Computed values

formula & symmetry & method & atomic volume [Å^3/atom] \\
\hline
Hg₇SeSTe₅ & Cm, #8 & DFT (r2SCAN) & 33.2 \\